Computed values

Cu2SrGeSe4 in #40, antimony substituting for germanium by r²SCAN with HSE06 band edges -> ZPL position for electron capture by a center of charge +1 0.96 eV, reorganisation energy λ for electron capture by a centre of charge +1 0.26 eV, mean phonon energy ħω for electron capture at q = +1 19 meV, S (Huang–Rhys, lower bound) for e⁻ capture at q = +1 13.8, classical energy barrier to non-radiative electron capture by the defect in charge state +1 0.47 eV, luminescence peak if a centre of charge +1 captures an electron radiatively 0.70 eV